| compound | case | theory | remark | result |
|---|---|---|---|---|
| W on Hf's site near the interface of amorphous HfO2 on monolayer WSe2 | 5.9 Å into the amorphous HfO2 from interface 1, at a site bonded to 7 O | HSE06+D3(BJ) | one site in one model; this method missed its lab check | Hubbard U of the defect level, U_eff, with q = +1 as the middle charge state 0.31 eV |
| interstitial H near the Si(111)/Si3N4 interface | depth of 3.1 Å in amorphous Si3N4 from interface 2, 2 Si neighbor(s) in charge state +1, 1 Si neighbor(s) in charge state -1 | TASK | one site in one model; includes a wider rearrangement of the stack; the H stays a proton, with its electrons on the stack's own atoms; not converged with the cell's size; its depth differs with its charge; the same calculation in HSE06 missed its lab check | Hubbard U of the defect level, U_eff, with q = 0 as the middle charge state -1.29 eV |
| interstitial-type Cl defect near the boundary of non-crystalline Al2O3 on non-crystalline InGa3Zn2O8 | 1.3 Å into amorphous InGa3Zn2O8 from interface 2, bonded to 1 Ga + 1 In + 1 Zn at charge +1 and to 1 Ga + 1 Zn at charge -1 | HSE06 | one site in one model; includes a wider rearrangement of the stack; involves a charge at which the stack's own anions bond to each other; the defect moves or rebonds away from this site; not converged with the cell's size; this method missed its lab check | Hubbard U of the defect level, U_eff, with q = 0 as the middle charge state -1.01 eV |
| interstitial-type O defect near the boundary of non-crystalline HfO2 on non-crystalline In2O3 | distance to interface 2 = 5.0 Å, in a-In2O3, local coordination 2 In + 1 O at q = +2, 3 In at q = -2 | HSE06 | one site in one model; includes a wider rearrangement of the stack; the defect moves or rebonds away from this site; not converged with the cell's size; this method missed its lab check | Hubbard U of the defect level, U_eff, with q = -1 as the middle charge state -1.06 eV |
| an O vacancy near the interface of Al2O3 on As-terminated GaAs(001) | 4.7 Å into the amorphous Al2O3 from interface 1, the upper As-terminated (001) face of GaAs against Al2O3, at a site bonded to 2 Al | HSE06 | one site in one model; a lower structure may be missing; this method missed its lab check | Hubbard U of the defect level, U_eff, with q = +1 as the middle charge state -0.84 eV |
| N substituting for O near the SiO2/GaN interfaces on both polar faces | 2.6 Å into amorphous SiO2 from interface 2 (N face, (000-1), of GaN), site bonded to 2 Si | HSE06 | one site in one model; includes a wider rearrangement of the stack; not converged with the cell's size; this method missed its lab check | Hubbard U of the defect level, U_eff, with q = +2 as the middle charge state 0.33 eV; Hubbard U of the defect level, U_eff, with q = +1 as the middle charge state 0.55 eV |
| interstitial C close to the interfaces between SiO2 and both polar basal faces of 4H-SiC (model 3) | 0.6 Å into the amorphous SiO2 from interface 2, the C face, (000-1), of 4H-SiC against SiO2, bonded to 1 C + 1 O at charge +2, bonded to 1 C + 1 H + 2 Si at charge -2 | HSE06 | one site in one model; includes a wider rearrangement of the stack; the defect moves or rebonds away from this site; this method missed its lab check | Hubbard U of the defect level, U_eff, with q = -1 as the middle charge state 0.51 eV |
| a Ga vacancy near the interface of HfO2 on GaAs(110) | 3.3 Å into the GaAs from interface 2, the lower (110) face of GaAs against HfO2, at a site bonded to 4 As | HSE06 | one site in one model; a broken-symmetry spin state; this method missed its lab check | Hubbard U of the defect level, U_eff, with q = -1 as the middle charge state 0.19 eV; Hubbard U of the defect level, U_eff, with q = -2 as the middle charge state 0.31 eV |
| interstitial O near the Si(111)/SiO2 interface | 0.7 Å deep in the Si from interface 1, bonds to 2 Si at charge 0 vs. 2 Si at charge -2 | r2SCAN | one site in one model; its rebonding leaves an atom further out short of a bond; the same calculation in HSE06 missed its lab check | Hubbard U of the defect level, U_eff, with q = -1 as the middle charge state -2.08 eV |
| interstitial O near the interface of SiO2 on the polar faces of Al0.25Ga0.75N | 5.1 Å into the Al0.25Ga0.75N from interface 2, the N face, (000-1), of Al0.25Ga0.75N against SiO2, bonded to 2 Al + 2 Ga at charge +2, bonded to 3 Al at charge -2 | HSE06 | one site in one model; includes a wider rearrangement of the stack; the defect moves or rebonds away from this site; this method missed its lab check | Hubbard U of the defect level, U_eff, with q = +1 as the middle charge state 0.46 eV; Hubbard U of the defect level, U_eff, with q = 0 as the middle charge state 1.66 eV |
| P_In defect close to the pseudomorphic In0.5Ga0.5As-on-InP(001) interface | 1.0 Å into InP from interface 1, local environment 2 As + 2 P | r2SCAN | one site in one model; the same calculation in HSE06 missed its lab check | Hubbard U of the defect level, U_eff, with q = +1 as the middle charge state 0.20 eV; Hubbard U of the defect level, U_eff, with q = 0 as the middle charge state 0.54 eV; Hubbard U of the defect level, U_eff, with q = -1 as the middle charge state 0.16 eV |
| low-density amorphous InGaZnO4 (mass density 5.53 g/cm³) containing an O_i defect | at a site where it rests at charge 0 as a peroxide ion, with O bonded to Zn at 1.89 Å, In at 2.10 Å, and O bonded to Ga at 1.88 Å, Zn at 2.13 Å | DD-PBE0 | a learned potential made the glass; not checked against measurements, and a related check on crystals missed; a single hole may be bound too weakly; one site in one model | correlation energy U -0.58 eV |
| a Ga vacancy near the interface of HfO2 on GaN(0001) | 6.1 Å into the GaN from interface 1, the Ga face, (0001), of GaN against HfO2, at a site bonded to 4 N | HISS | one site in one model; the defect moves or rebonds away from this site; a broken-symmetry spin state; the same calculation in HSE06 missed its lab check | Hubbard U of the defect level, U_eff, with q = +2 as the middle charge state -0.41 eV; Hubbard U of the defect level, U_eff, with q = +1 as the middle charge state 0.23 eV |
| Ga substituting for Si near the Si3N4/Al0.25Ga0.75N interfaces on both polar faces | 1.9 Å into amorphous Si3N4 from interface 1 (metal-polar Al0.25Ga0.75N(0001)/Si3N4), site bonded to 4 N | r2SCAN | one site in one model; includes a wider rearrangement of the stack; involves a charge at which the stack's own anions bond to each other; the defect moves or rebonds away from this site; the same calculation in HSE06 missed its lab check | Hubbard U of the defect level, U_eff, with q = 0 as the middle charge state -0.50 eV |
| interstitial-type O defect near the boundary of non-crystalline La2O3 on non-crystalline SiO2 | distance to interface 1 = 3.2 Å, in a-La2O3, local coordination 4 La + 1 O at q = +2, 4 La at q = -2 | HISS | one site in one model; includes a wider rearrangement of the stack; the defect moves or rebonds away from this site; not converged with the cell's size; the same calculation in HSE06 missed its lab check | Hubbard U of the defect level, U_eff, with q = +1 as the middle charge state -1.17 eV |
| interstitial-type O defect near the boundary of non-crystalline SiO2 on non-crystalline InGaZnO4 | 1.8 Å into the amorphous InGaZnO4 from interface 1, bonded to 1 In + 1 Si + 1 Zn at charge +2, bonded to 1 In + 1 Si + 1 Zn at charge -2 | TASK | one site in one model; the defect moves or rebonds away from this site; not converged with the cell's size; its depth differs with its charge; the same calculation in HSE06 missed its lab check | Hubbard U of the defect level, U_eff, with q = +1 as the middle charge state 0.20 eV |